Relaxed structures from a DFT study of these cases:
- O on C's site with added H near the interface of SiO2 on 4H-SiC(11-20)
- O on C's site near the interface of SiO2 on 4H-SiC(11-20)

They can include metastable forms and reference structures, such as a clean host or a free molecule. Learned potentials proposed many of the starting structures, and made any amorphous part.

A periodic cell (C79H5O58Si106, net moment 1 μB), relaxed in r2SCAN:
248
Lattice="10.6618 0 0 0 10.0772 0 0.455 0.5969 26.1351" pbc="T T T"
C 8.117 2.132 0.508
Si 2.825 0.175 0.602
C 2.842 2.095 0.573
C 4.574 7.097 0.633
Si 6.366 7.644 0.649
C 6.438 9.54 0.622
Si 8.14 0.233 0.705
Si 4.59 5.205 0.692
C 10.072 7.24 0.724
C 1.106 9.531 0.736
Si 1.04 2.654 0.763
Si 6.348 2.747 0.753
C 0.957 4.55 0.763
C 6.358 4.619 0.796
Si 9.944 5.371 0.763
Si 1.196 7.688 0.869
Si 9.045 2.751 2.12
Si 0.152 0.193 2.208
Si 5.474 0.171 2.156
C 5.485 2.06 2.243
Si 3.721 2.69 2.168
C 3.711 4.574 2.219
C 9.053 4.642 2.249
C 7.298 7.13 2.204
Si 3.746 7.734 2.227
Si 9.075 7.793 2.217
C 3.701 9.638 2.174
C 9.042 9.68 2.215
C 0.144 2.078 2.256
Si 1.938 5.185 2.27
Si 7.275 5.246 2.288
C 2.01 7.055 2.353
Si 2.832 0.191 3.726
Si 8.16 0.219 3.743
C 2.824 2.083 3.724
C 8.163 2.112 3.706
C 4.644 7.122 3.75
Si 6.412 7.756 3.745
C 1.059 9.632 3.746
C 6.389 9.639 3.711
Si 1.042 2.704 3.783
Si 6.381 2.706 3.766
C 1.048 4.586 3.803
C 6.38 4.596 3.795
Si 4.609 5.223 3.76
Si 9.941 5.236 3.787
C 9.948 7.138 3.765
Si 1.069 7.743 3.807
Si 0.17 0.193 5.293
Si 5.501 0.193 5.266
C 0.163 2.084 5.315
C 5.498 2.086 5.3
Si 3.719 2.709 5.274
Si 9.052 2.719 5.277
C 3.723 4.599 5.3
C 9.054 4.606 5.315
Si 1.949 5.228 5.324
Si 7.278 5.233 5.316
C 1.96 7.124 5.333
C 7.292 7.129 5.287
Si 3.738 7.749 5.283
Si 9.063 7.759 5.297
C 3.726 9.638 5.265
C 9.052 9.65 5.281
Si 2.84 0.196 6.807
Si 8.171 0.2 6.821
C 2.834 2.091 6.816
C 8.165 2.094 6.823
Si 6.388 2.714 6.837
C 6.392 4.603 6.85
Si 4.618 5.232 6.837
Si 9.95 5.236 6.846
C 4.63 7.127 6.813
C 9.959 7.133 6.833
Si 6.405 7.755 6.818
C 1.063 9.643 6.834
C 6.395 9.643 6.808
Si 1.057 2.713 6.851
C 1.062 4.602 6.861
Si 1.072 7.755 6.858
Si 5.507 0.199 8.348
Si 3.743 7.754 8.34
C 3.733 9.642 8.335
Si 0.177 0.199 8.378
C 0.17 2.095 8.397
C 5.501 2.094 8.376
Si 3.722 2.717 8.359
Si 9.056 2.719 8.371
C 3.73 4.604 8.379
C 9.063 4.608 8.38
Si 1.956 5.235 8.397
Si 7.289 5.237 8.379
C 1.969 7.132 8.394
C 7.306 7.132 8.351
Si 9.083 7.758 8.368
C 9.064 9.646 8.358
C 2.828 2.088 9.882
C 8.166 2.096 9.911
Si 1.058 2.723 9.944
Si 6.389 2.721 9.92
C 1.071 4.613 9.943
C 6.4 4.61 9.919
Si 4.624 5.23 9.92
Si 9.959 5.237 9.915
C 4.646 7.127 9.858
C 9.991 7.132 9.905
Si 1.104 7.76 9.943
Si 6.424 7.76 9.875
C 1.07 9.649 9.918
C 6.401 9.649 9.885
Si 2.839 10.282 9.865
Si 8.18 10.279 9.894
Si 3.713 2.702 11.422
C 3.729 4.574 11.447
C 9.065 4.61 11.449
C 7.344 7.139 11.402
Si 3.788 7.796 11.355
Si 9.118 7.764 11.431
C 3.725 9.66 11.38
C 9.08 9.652 11.421
Si 5.504 10.299 11.414
C 5.493 2.103 11.46
C 10.822 2.108 11.51
Si 9.049 2.724 11.453
Si 1.981 5.241 11.488
Si 7.283 5.242 11.456
C 2.036 7.14 11.51
Si 10.846 10.282 11.468
O 4.864 7.344 12.586
C 2.781 2.05 12.905
Si 6.461 7.827 12.87
C 6.421 9.688 12.929
Si 2.811 10.263 12.932
Si 8.173 10.272 12.946
C 8.132 2.086 12.982
Si 6.364 2.727 13.022
C 6.377 4.614 13.009
Si 9.984 5.252 12.966
C 10.006 7.135 12.975
C 1.055 9.638 13.019
Si 1.065 2.748 13.069
C 1.12 4.648 13.051
Si 4.531 5.015 13.091
Si 1.14 7.765 13.076
H 4.278 8.79 13.522
C 3.905 9.53 14.228
Si 9.011 2.749 14.443
C 7.259 7.183 14.435
C 9.041 9.574 14.436
Si 3.591 2.514 14.476
C 9.04 4.633 14.47
Si 7.278 5.32 14.481
Si 9.036 7.722 14.461
Si 10.757 10.22 14.537
Si 5.556 10.262 14.514
C 10.762 2.048 14.605
C 5.411 2.058 14.56
Si 2.028 5.334 14.625
C 3.691 4.39 14.681
C 2.009 7.223 14.688
Si 3.509 8.173 15.332
H 8.534 9.949 15.333
H 2.926 1.838 15.617
O 4.83 7.31 15.747
O 0.945 5.018 15.81
O 6.41 5.045 15.844
O 9.717 6.948 15.797
O 6.265 9.495 15.792
O 5.553 2.683 15.888
Si 10.013 5.316 15.909
Si 6.364 7.85 15.937
O 0.559 9.48 15.926
O 8.482 2.344 15.962
O 0.367 2.431 16.02
Si 5 4.249 16.021
Si 1.337 8.098 16.288
O 2.823 8.679 16.708
Si 9.705 2.81 16.955
O 9.591 4.435 17.217
O 4.335 4.583 17.442
O 7.033 7.495 17.378
O 0.926 7.263 17.619
O 9.71 2.081 18.365
Si 7.045 8.095 18.901
Si 4.42 4.287 19.02
O 5.586 8.798 19.014
O 8.385 9.014 19.035
Si 1.372 7.685 19.128
O 3.951 2.786 19.315
O 2.961 7.962 19.264
O 5.964 4.441 19.449
O 0.426 8.961 19.445
O 3.618 10.378 19.557
O 3.489 5.306 19.835
Si 4.165 8.9 19.782
Si 9.254 2.171 19.913
O 7.702 2.562 20.021
O 7.181 7.082 20.15
Si 9.628 9.281 20.061
Si 3.242 1.682 20.232
O 1.131 6.459 20.161
O 1.65 1.942 20.27
O 9.521 0.727 20.544
Si 6.799 3.737 20.641
O 10.128 3.211 20.781
Si 2.33 5.656 20.91
O 7.699 4.864 21.346
O 4.432 8.578 21.347
Si 0.94 2.905 21.357
O 9.562 8.42 21.409
O 1.721 4.303 21.519
Si 7.141 6.351 21.595
O 5.779 3.198 21.744
O 3.693 1.704 21.784
O 5.612 6.35 22.133
O 2.984 6.512 22.12
Si 4.354 7.338 22.38
Si 4.96 2.167 22.653
O 0.975 2.205 22.83
O 8.048 6.975 22.782
Si 8.915 8.335 22.87
O 5.864 0.894 22.998
O 7.929 9.555 23.2
Si 7.156 0.677 23.941
O 8.051 2.034 23.915
O 4.424 7.916 23.884
O 4.513 2.887 24.016
O 10.046 3.759 24.039
O 10.112 8.276 23.966
Si 0.854 3.099 24.174
O 2.215 3.998 24.337
O 7.605 4.573 24.423
Si 8.642 3.304 24.73
Si 3.642 3.67 25.108
Si 3.981 8.368 25.359
Si 10.317 8.993 25.394
O 6.467 10.514 25.41
O 4.331 5.1 25.509
Si 7.792 5.811 25.486
O 7.479 7.438 25.457
O 0.99 9.963 25.506
O 3.884 10.007 25.458
O 9.171 10.136 25.519
O 0.756 2.452 25.657
H 6.026 2.915 25.725
O 9.403 5.666 25.66
O 2.496 7.754 25.688
H 1.938 5.54 26.025

A periodic cell (C79H5O58Si106, charge +1), relaxed in r2SCAN:
248
Lattice="10.6618 0 0 0 10.0772 0 0.455 0.5969 26.1351" pbc="T T T"
C 8.117 2.127 0.508
Si 2.825 0.171 0.6
C 2.844 2.091 0.571
C 4.574 7.093 0.635
Si 6.366 7.64 0.646
C 6.436 9.537 0.62
Si 8.139 0.229 0.702
Si 4.591 5.201 0.69
C 10.072 7.235 0.726
C 1.107 9.526 0.737
Si 1.041 2.649 0.759
Si 6.348 2.743 0.75
C 0.957 4.545 0.763
C 6.358 4.614 0.796
Si 9.944 5.367 0.76
Si 1.196 7.683 0.869
Si 9.046 2.746 2.115
Si 0.152 0.188 2.205
Si 5.475 0.166 2.154
C 5.487 2.055 2.245
Si 3.723 2.685 2.164
C 3.712 4.569 2.22
C 9.054 4.637 2.249
C 7.298 7.125 2.206
Si 3.746 7.729 2.226
Si 9.074 7.788 2.215
C 3.701 9.633 2.177
C 9.042 9.675 2.216
C 0.146 2.072 2.256
Si 1.939 5.18 2.267
Si 7.276 5.241 2.284
C 2.01 7.05 2.355
Si 2.832 0.185 3.725
Si 8.16 0.213 3.741
C 2.825 2.077 3.726
C 8.165 2.106 3.708
Si 6.412 7.75 3.743
C 1.06 9.627 3.749
C 6.39 9.634 3.714
Si 1.044 2.698 3.779
Si 6.383 2.701 3.762
C 1.049 4.58 3.804
C 6.381 4.59 3.796
Si 4.61 5.217 3.756
Si 9.943 5.23 3.783
C 4.644 7.117 3.756
C 9.948 7.132 3.767
Si 1.069 7.737 3.805
Si 0.171 0.187 5.289
Si 5.502 0.186 5.263
C 0.166 2.078 5.318
C 5.501 2.079 5.302
Si 3.722 2.702 5.27
Si 9.054 2.712 5.271
C 3.725 4.592 5.301
C 9.056 4.599 5.316
Si 1.95 5.222 5.318
Si 7.281 5.227 5.311
C 1.96 7.118 5.337
C 7.292 7.122 5.292
Si 3.737 7.743 5.284
Si 9.063 7.753 5.295
C 3.727 9.632 5.272
C 9.053 9.643 5.285
Si 2.84 0.189 6.806
Si 8.173 0.193 6.818
C 2.837 2.083 6.821
C 8.169 2.087 6.826
Si 1.06 2.706 6.846
Si 6.392 2.707 6.832
Si 4.622 5.224 6.829
Si 9.953 5.229 6.84
C 4.63 7.119 6.826
C 9.958 7.125 6.838
Si 6.405 7.748 6.818
C 1.064 9.636 6.838
C 6.397 9.635 6.813
C 1.066 4.595 6.862
C 6.396 4.596 6.851
Si 1.071 7.748 6.854
Si 5.51 0.192 8.345
Si 3.739 7.75 8.344
C 3.734 9.636 8.347
Si 0.178 0.192 8.375
C 0.175 2.087 8.401
C 5.505 2.085 8.379
Si 3.728 2.705 8.353
Si 9.06 2.71 8.366
C 3.735 4.595 8.378
C 9.069 4.599 8.381
Si 1.96 5.227 8.389
Si 7.295 5.228 8.371
C 1.967 7.125 8.402
C 7.302 7.123 8.363
Si 9.08 7.751 8.366
C 9.065 9.638 8.364
C 2.841 2.084 9.898
C 8.168 2.087 9.913
Si 1.06 2.71 9.943
Si 6.394 2.708 9.913
C 1.081 4.601 9.942
C 6.407 4.598 9.919
Si 4.635 5.223 9.898
Si 9.965 5.226 9.908
C 4.645 7.119 9.884
C 9.981 7.123 9.913
Si 1.091 7.756 9.937
Si 6.423 7.758 9.878
C 1.071 9.643 9.927
C 6.401 9.642 9.891
Si 2.845 10.263 9.875
Si 8.181 10.271 9.892
Si 3.718 2.708 11.424
Si 9.052 2.71 11.45
C 9.08 4.599 11.447
Si 7.31 5.227 11.438
C 7.324 7.125 11.419
Si 3.743 7.745 11.357
Si 9.113 7.76 11.437
C 3.734 9.617 11.415
C 9.074 9.643 11.428
Si 5.504 10.279 11.415
C 5.493 2.093 11.469
C 10.823 2.102 11.514
C 3.75 4.614 11.461
Si 1.968 5.228 11.482
C 2.01 7.124 11.518
Si 10.843 10.279 11.471
O 4.797 6.997 12.707
C 2.784 2.067 12.905
Si 6.477 7.767 12.916
C 6.389 9.637 12.938
Si 2.808 10.27 12.949
C 8.127 2.069 12.987
Si 6.377 2.721 13.018
C 6.413 4.625 13.006
Si 4.643 5.172 12.992
Si 9.99 5.247 12.965
C 10.001 7.132 12.981
C 1.054 9.644 13.023
Si 8.162 10.244 12.95
Si 1.058 2.746 13.072
C 1.124 4.647 13.053
Si 1.127 7.774 13.084
H 4.278 8.792 13.524
C 3.903 9.523 14.236
Si 3.622 2.643 14.417
C 9.037 9.567 14.444
C 5.404 2.084 14.545
Si 9.015 2.736 14.451
C 9.066 4.621 14.474
Si 7.322 5.31 14.504
C 7.276 7.172 14.466
Si 9.052 7.715 14.477
Si 10.752 10.22 14.542
Si 5.545 10.271 14.526
C 10.766 2.042 14.606
C 3.781 4.577 14.568
Si 2.026 5.367 14.611
C 2.001 7.243 14.691
H 8.535 9.942 15.344
Si 3.504 8.177 15.354
H 2.92 2.168 15.628
O 4.836 7.318 15.743
O 0.985 5.004 15.811
O 9.742 6.932 15.797
O 6.265 9.506 15.795
O 5.511 2.735 15.858
O 6.462 5.051 15.869
Si 10.047 5.301 15.92
O 0.554 9.487 15.931
O 8.483 2.341 15.967
O 0.368 2.424 16.017
Si 5.016 4.323 16.006
Si 6.371 7.861 15.963
Si 1.331 8.11 16.309
O 2.82 8.693 16.719
Si 9.711 2.796 16.967
O 9.615 4.424 17.219
O 4.309 4.62 17.408
O 7.045 7.503 17.387
O 0.924 7.263 17.625
O 9.719 2.063 18.369
Si 7.034 8.103 18.92
Si 4.397 4.305 18.997
O 5.563 8.778 18.998
O 8.36 9.039 19.046
Si 1.352 7.693 19.147
O 3.898 2.813 19.277
O 2.934 7.992 19.273
O 5.948 4.433 19.411
O 0.394 8.964 19.439
O 3.645 10.4 19.544
O 3.484 5.341 19.81
Si 4.155 8.911 19.788
Si 9.251 2.175 19.919
O 7.7 2.576 19.987
Si 9.606 9.291 20.076
Si 3.233 1.695 20.217
O 1.117 6.459 20.168
O 7.177 7.088 20.157
O 1.635 1.921 20.266
O 9.506 0.736 20.562
Si 6.788 3.741 20.612
O 10.129 3.219 20.775
Si 2.328 5.658 20.904
O 7.687 4.864 21.322
O 4.428 8.583 21.348
Si 0.94 2.899 21.352
O 9.545 8.42 21.414
O 1.741 4.289 21.494
Si 7.135 6.347 21.6
O 5.773 3.196 21.715
O 3.688 1.724 21.766
O 5.604 6.348 22.129
O 2.98 6.513 22.115
Si 4.35 7.339 22.38
Si 4.957 2.175 22.64
O 0.974 2.206 22.826
O 8.045 6.962 22.788
Si 8.904 8.328 22.879
O 5.857 0.9 22.992
O 7.912 9.543 23.208
Si 7.145 0.675 23.938
O 8.048 2.027 23.914
O 4.422 7.912 23.885
O 4.517 2.899 24.003
O 10.044 3.754 24.039
O 10.107 8.27 23.967
Si 0.852 3.095 24.172
O 2.213 3.995 24.336
O 7.602 4.567 24.423
Si 8.64 3.298 24.726
Si 3.643 3.669 25.101
Si 3.98 8.364 25.359
Si 10.317 8.989 25.394
O 6.461 10.515 25.412
O 4.329 5.099 25.509
Si 7.792 5.805 25.483
O 7.479 7.433 25.458
O 0.992 9.956 25.508
O 3.884 10.001 25.46
O 9.173 10.131 25.521
O 0.756 2.447 25.656
H 6.022 2.909 25.725
O 9.402 5.66 25.659
O 2.497 7.747 25.691
H 1.939 5.535 26.025

A periodic cell (C79H5O58Si106, charge -1), relaxed in r2SCAN:
248
Lattice="10.6618 0 0 0 10.0772 0 0.455 0.5969 26.1351" pbc="T T T"
C 8.115 2.132 0.509
Si 2.823 0.174 0.605
C 2.838 2.095 0.575
C 4.572 7.097 0.632
C 6.437 9.54 0.625
Si 8.138 0.232 0.709
Si 4.588 5.205 0.694
C 10.07 7.24 0.725
Si 6.365 7.643 0.652
C 1.104 9.531 0.738
Si 1.036 2.654 0.766
Si 6.345 2.747 0.756
C 0.954 4.55 0.762
C 6.356 4.619 0.797
Si 9.941 5.371 0.767
Si 1.195 7.687 0.871
Si 9.041 2.751 2.125
Si 0.15 0.193 2.211
Si 5.472 0.171 2.16
C 5.482 2.06 2.243
Si 3.717 2.69 2.172
C 3.708 4.574 2.217
C 9.05 4.642 2.249
C 7.296 7.129 2.203
Si 3.744 7.733 2.229
Si 9.072 7.792 2.221
C 3.698 9.637 2.173
C 9.04 9.68 2.215
C 0.14 2.077 2.255
Si 1.935 5.184 2.273
Si 7.272 5.246 2.292
C 2.008 7.055 2.352
Si 2.828 0.191 3.73
Si 8.156 0.218 3.747
C 2.819 2.083 3.722
C 8.158 2.112 3.704
C 4.641 7.122 3.747
Si 6.409 7.755 3.749
C 1.056 9.632 3.745
C 6.386 9.639 3.71
Si 1.038 2.704 3.786
Si 6.376 2.706 3.77
C 1.044 4.586 3.801
C 6.376 4.596 3.794
Si 4.605 5.222 3.764
Si 9.938 5.236 3.791
C 9.946 7.138 3.763
Si 1.066 7.742 3.81
Si 0.167 0.193 5.297
Si 5.497 0.193 5.271
C 0.158 2.084 5.312
C 5.493 2.086 5.297
Si 3.714 2.709 5.279
Si 9.047 2.719 5.281
C 3.718 4.599 5.296
C 9.049 4.606 5.313
Si 1.944 5.228 5.328
Si 7.273 5.233 5.322
C 1.957 7.124 5.33
C 7.289 7.129 5.284
Si 3.735 7.749 5.286
Si 9.06 7.759 5.301
C 3.722 9.638 5.262
C 9.048 9.65 5.28
Si 2.837 0.196 6.811
Si 8.166 0.201 6.826
C 2.829 2.09 6.812
C 8.159 2.095 6.821
Si 6.381 2.715 6.843
C 6.387 4.604 6.848
Si 4.61 5.231 6.841
C 4.628 7.126 6.805
C 9.956 7.133 6.83
Si 6.401 7.755 6.822
C 1.059 9.643 6.831
C 6.391 9.643 6.806
Si 1.051 2.714 6.855
C 1.057 4.603 6.856
Si 9.945 5.236 6.851
Si 1.069 7.754 6.862
C 7.303 7.133 8.346
Si 3.741 7.749 8.341
C 3.729 9.639 8.329
Si 0.172 0.201 8.382
Si 5.502 0.2 8.354
C 0.163 2.096 8.392
C 5.494 2.095 8.374
Si 3.714 2.719 8.366
Si 9.052 2.722 8.375
C 3.721 4.605 8.37
C 9.057 4.609 8.377
Si 1.949 5.234 8.403
Si 7.283 5.239 8.386
C 1.966 7.132 8.388
Si 9.079 7.758 8.371
C 9.059 9.647 8.355
C 4.643 7.119 9.844
C 2.815 2.081 9.874
C 8.161 2.099 9.908
Si 1.055 2.729 9.946
Si 6.382 2.726 9.926
C 1.063 4.618 9.94
C 6.396 4.612 9.916
Si 4.612 5.215 9.93
Si 9.953 5.238 9.92
C 9.99 7.134 9.897
Si 1.102 7.759 9.946
Si 6.419 7.758 9.878
C 1.064 9.648 9.913
C 6.398 9.648 9.882
Si 2.831 10.286 9.862
Si 8.176 10.282 9.898
Si 3.791 7.803 11.345
Si 3.714 2.703 11.421
C 3.726 4.541 11.422
C 9.051 4.616 11.448
C 7.356 7.143 11.391
Si 9.121 7.766 11.428
C 3.72 9.667 11.365
C 9.08 9.658 11.418
Si 5.501 10.303 11.417
C 5.491 2.102 11.455
C 10.817 2.11 11.506
Si 9.044 2.733 11.456
Si 2.006 5.248 11.498
Si 7.256 5.246 11.474
C 2.037 7.147 11.501
Si 10.846 10.287 11.469
O 4.91 7.434 12.524
C 2.781 2.037 12.902
Si 6.481 7.85 12.855
C 6.437 9.704 12.924
Si 2.812 10.257 12.925
Si 8.175 10.295 12.944
C 8.12 2.107 12.982
Si 6.332 2.76 13.025
C 1.12 4.646 13.032
C 6.314 4.644 13.013
Si 9.986 5.251 12.96
C 10.006 7.137 12.97
C 1.054 9.638 13.018
Si 1.072 2.756 13.064
Si 4.379 5.101 13.148
Si 1.144 7.764 13.077
H 4.284 8.768 13.517
C 3.916 9.521 14.214
Si 9.009 2.767 14.438
C 7.255 7.192 14.43
C 9.043 9.583 14.428
Si 3.577 2.45 14.504
C 9.026 4.647 14.463
Si 7.247 5.326 14.467
Si 9.033 7.728 14.453
Si 10.758 10.231 14.535
Si 5.565 10.259 14.504
C 5.416 2.042 14.567
C 10.762 2.059 14.597
Si 2.098 5.348 14.574
C 2 7.246 14.698
C 3.657 4.275 14.752
Si 3.502 8.181 15.33
H 8.535 9.956 15.325
H 2.917 1.667 15.585
O 0.953 5.045 15.748
O 6.384 5.048 15.835
O 9.714 6.965 15.794
O 4.82 7.323 15.774
O 6.269 9.496 15.792
O 5.607 2.653 15.895
Si 10.033 5.332 15.878
Si 6.358 7.85 15.928
O 0.547 9.508 15.941
O 0.382 2.439 16.014
O 8.495 2.361 15.965
Si 4.996 4.2 16.018
Si 1.325 8.114 16.274
O 2.811 8.698 16.706
Si 9.724 2.835 16.94
O 9.623 4.457 17.204
O 7.033 7.5 17.377
O 4.371 4.559 17.461
O 0.923 7.277 17.618
O 9.715 2.111 18.361
Si 7.061 8.096 18.892
Si 4.444 4.274 19.027
O 5.61 8.818 19.031
O 8.409 9.006 19.035
Si 1.394 7.685 19.113
O 3.996 2.768 19.337
O 2.989 7.941 19.26
O 5.98 4.447 19.482
O 0.46 8.966 19.463
O 3.601 10.365 19.569
O 3.499 5.28 19.849
Si 4.179 8.896 19.779
Si 9.266 2.178 19.904
O 7.711 2.555 20.047
O 7.192 7.083 20.147
Si 9.653 9.283 20.055
Si 3.254 1.678 20.238
O 1.147 6.46 20.154
O 1.666 1.962 20.271
O 9.544 0.732 20.529
Si 6.813 3.734 20.664
O 10.134 3.216 20.784
Si 2.339 5.655 20.908
O 4.441 8.579 21.349
Si 0.946 2.914 21.358
O 7.714 4.865 21.364
O 9.576 8.432 21.411
O 1.717 4.316 21.536
Si 7.151 6.355 21.591
O 3.7 1.697 21.792
O 5.795 3.198 21.772
O 5.623 6.354 22.137
O 2.995 6.512 22.12
Si 4.363 7.339 22.379
Si 4.964 2.163 22.663
O 0.978 2.208 22.83
O 8.056 6.983 22.778
Si 8.923 8.341 22.866
O 5.866 0.887 23.005
O 7.937 9.561 23.199
Si 7.161 0.676 23.945
O 8.051 2.036 23.917
O 4.425 7.917 23.886
O 4.508 2.877 24.026
O 10.045 3.759 24.04
O 10.115 8.279 23.968
Si 0.854 3.101 24.174
O 2.216 3.999 24.338
O 7.606 4.574 24.425
Si 8.642 3.306 24.735
Si 3.639 3.668 25.114
Si 3.981 8.369 25.36
Si 10.315 8.994 25.398
O 6.468 10.513 25.411
O 4.331 5.098 25.508
Si 7.791 5.811 25.489
O 7.476 7.438 25.457
O 0.987 9.965 25.507
O 3.882 10.007 25.459
O 9.168 10.136 25.52
O 0.756 2.453 25.656
H 6.026 2.918 25.724
O 9.401 5.667 25.66
O 2.494 7.756 25.686
H 1.935 5.539 26.025

A periodic cell (C79H5O58Si106, charge +2, net moment 1 μB), relaxed in r2SCAN:
248
Lattice="10.6618 0 0 0 10.0772 0 0.455 0.5969 26.1351" pbc="T T T"
C 8.119 2.124 0.509
Si 2.826 0.17 0.606
C 2.846 2.09 0.572
C 4.576 7.09 0.641
Si 6.367 7.637 0.649
C 6.437 9.533 0.62
Si 8.14 0.226 0.703
Si 4.592 5.199 0.693
C 10.074 7.232 0.729
C 1.109 9.523 0.743
Si 1.042 2.646 0.76
Si 6.349 2.739 0.752
C 0.959 4.542 0.766
C 6.359 4.61 0.799
Si 9.946 5.363 0.762
Si 1.199 7.679 0.872
Si 9.046 2.742 2.116
Si 0.152 0.185 2.208
Si 5.474 0.162 2.155
C 5.487 2.05 2.248
Si 3.724 2.681 2.166
C 3.712 4.565 2.224
C 7.298 7.121 2.21
Si 3.746 7.725 2.231
Si 9.074 7.784 2.217
C 3.702 9.629 2.183
C 9.041 9.671 2.219
C 0.146 2.068 2.258
C 9.054 4.633 2.252
Si 1.94 5.175 2.269
Si 7.276 5.237 2.286
C 2.011 7.045 2.36
Si 2.831 0.18 3.729
Si 8.159 0.208 3.742
C 2.825 2.072 3.731
C 8.165 2.101 3.711
Si 6.411 7.745 3.746
C 6.389 9.628 3.719
Si 1.044 2.693 3.779
Si 6.383 2.696 3.763
C 1.049 4.574 3.808
C 6.381 4.585 3.8
Si 4.61 5.212 3.759
Si 9.942 5.225 3.784
C 4.643 7.111 3.763
C 9.947 7.127 3.772
Si 1.067 7.732 3.806
C 1.059 9.621 3.754
Si 0.169 0.181 5.29
Si 5.501 0.18 5.265
C 0.164 2.071 5.321
C 5.499 2.072 5.307
Si 3.721 2.696 5.271
Si 9.053 2.706 5.271
C 3.723 4.586 5.307
C 9.055 4.592 5.32
Si 1.949 5.215 5.319
Si 7.279 5.22 5.312
C 1.959 7.111 5.342
C 7.29 7.116 5.299
Si 3.735 7.737 5.289
Si 9.06 7.747 5.296
C 3.725 9.625 5.281
C 9.051 9.637 5.29
Si 2.837 0.182 6.81
Si 8.17 0.186 6.818
C 2.836 2.075 6.827
C 8.167 2.079 6.83
Si 1.058 2.699 6.846
Si 6.391 2.699 6.832
Si 4.62 5.216 6.831
Si 9.951 5.221 6.839
C 4.626 7.112 6.838
C 9.955 7.117 6.844
Si 6.401 7.741 6.821
C 1.062 9.628 6.844
C 6.394 9.628 6.821
C 1.063 4.587 6.866
C 6.393 4.588 6.856
Si 1.068 7.74 6.854
Si 5.507 10.261 8.348
C 0.172 2.077 8.405
C 5.502 2.076 8.386
Si 3.726 2.697 8.354
Si 9.058 2.702 8.365
C 3.732 4.586 8.386
C 9.066 4.59 8.385
Si 1.957 5.217 8.387
Si 7.292 5.219 8.37
C 1.963 7.115 8.407
C 7.297 7.115 8.372
Si 3.734 7.74 8.353
Si 9.074 7.743 8.365
C 3.731 9.626 8.362
C 9.062 9.63 8.371
Si 0.174 10.261 8.373
C 2.838 2.073 9.906
C 8.165 2.077 9.919
Si 1.056 2.7 9.94
Si 6.393 2.699 9.913
C 1.077 4.59 9.946
C 6.403 4.588 9.925
Si 4.633 5.214 9.899
Si 9.961 5.216 9.905
C 4.64 7.109 9.908
C 9.973 7.112 9.919
Si 1.084 7.745 9.931
Si 6.415 7.748 9.882
C 1.065 9.632 9.934
C 6.397 9.632 9.901
Si 2.837 10.254 9.88
Si 8.177 10.262 9.892
Si 3.717 2.699 11.423
Si 9.047 2.698 11.448
Si 7.306 5.217 11.435
C 7.309 7.115 11.435
Si 3.738 7.735 11.379
Si 9.099 7.749 11.434
C 3.742 9.596 11.435
C 9.064 9.631 11.439
Si 5.502 10.27 11.417
C 5.49 2.083 11.48
C 10.817 2.088 11.517
C 3.747 4.607 11.469
C 9.075 4.587 11.451
Si 1.964 5.214 11.476
C 2.004 7.11 11.516
Si 10.836 10.268 11.469
O 4.774 7.009 12.776
C 2.783 2.055 12.907
Si 6.447 7.759 12.92
C 6.372 9.62 12.95
Si 2.808 10.259 12.938
C 8.123 2.058 12.995
Si 6.378 2.714 13.019
C 1.119 4.627 13.05
C 6.411 4.619 13.011
Si 4.64 5.153 12.996
Si 9.984 5.23 12.961
C 9.992 7.116 12.979
C 1.056 9.627 13.026
Si 8.159 10.235 12.959
Si 1.051 2.727 13.066
Si 1.111 7.758 13.051
C 3.895 9.607 14.27
Si 3.615 2.618 14.421
Si 9.015 2.722 14.456
C 9.065 4.612 14.479
Si 7.324 5.291 14.502
C 7.269 7.164 14.476
Si 9.064 7.705 14.471
C 9.038 9.555 14.454
Si 10.757 10.212 14.539
Si 5.552 10.271 14.519
C 10.766 2.031 14.608
C 5.407 2.078 14.556
C 3.783 4.556 14.58
Si 2.015 5.324 14.594
C 1.992 7.207 14.655
Si 3.457 8.17 15.206
H 8.557 9.94 15.361
H 2.923 2.155 15.643
O 0.988 5.003 15.814
O 9.751 6.926 15.797
O 6.245 9.489 15.804
O 5.525 2.703 15.884
O 6.451 5.044 15.865
Si 10.047 5.288 15.923
O 4.837 7.291 15.898
O 0.569 9.472 15.926
O 8.486 2.329 15.973
O 0.372 2.417 16.016
Si 5.027 4.277 16.01
Si 6.504 7.892 15.987
Si 1.338 8.094 16.291
O 2.863 8.669 16.622
H 4.553 6.818 16.71
Si 9.716 2.783 16.975
O 9.617 4.414 17.221
O 4.352 4.721 17.404
O 7.09 7.492 17.416
O 0.972 7.263 17.618
O 9.729 2.05 18.373
Si 4.421 4.333 19.006
Si 7.061 8.114 18.964
O 5.569 8.746 18.974
Si 1.371 7.709 19.148
O 8.369 9.064 19.062
O 3.88 2.85 19.229
O 2.952 8.037 19.222
O 5.976 4.424 19.398
O 0.396 8.966 19.422
O 3.71 10.431 19.525
O 3.527 5.389 19.806
Si 4.173 8.931 19.789
Si 9.275 2.18 19.929
O 7.722 2.575 19.994
Si 9.625 9.302 20.095
Si 3.254 1.718 20.198
O 1.155 6.477 20.166
O 7.199 7.092 20.18
O 1.653 1.912 20.253
O 9.537 0.745 20.58
Si 6.81 3.741 20.619
O 10.16 3.234 20.761
Si 2.358 5.668 20.909
Si 0.968 2.898 21.344
O 7.707 4.867 21.322
O 4.436 8.583 21.339
O 9.56 8.418 21.419
O 1.787 4.283 21.46
Si 7.155 6.344 21.627
O 3.71 1.751 21.741
O 5.783 3.211 21.712
O 5.62 6.358 22.137
O 2.998 6.52 22.121
Si 4.366 7.348 22.392
Si 4.97 2.185 22.641
O 0.992 2.216 22.817
O 8.071 6.959 22.802
Si 8.919 8.332 22.89
O 5.866 0.906 22.983
O 7.916 9.543 23.199
Si 7.15 0.674 23.939
O 8.051 2.026 23.913
O 4.433 7.929 23.888
O 4.519 2.903 24
O 10.046 3.748 24.032
O 10.124 8.277 23.97
Si 0.857 3.097 24.172
O 2.216 3.998 24.333
O 7.605 4.565 24.423
Si 8.644 3.296 24.728
Si 3.644 3.671 25.103
Si 3.984 8.367 25.367
Si 10.322 8.99 25.401
O 6.464 10.508 25.409
O 4.331 5.099 25.511
Si 7.795 5.802 25.487
O 7.481 7.429 25.461
O 0.995 9.958 25.515
O 3.889 10.004 25.467
O 9.173 10.128 25.521
O 0.76 2.446 25.655
H 6.022 2.904 25.728
O 9.405 5.654 25.661
O 2.501 7.747 25.692
H 1.941 5.533 26.029
